Computed values

Ti8FeCo3In4 in P1 by DFT (r2SCAN) => average distance d_avg from Fe to the 9 nearest atoms 2.534 Å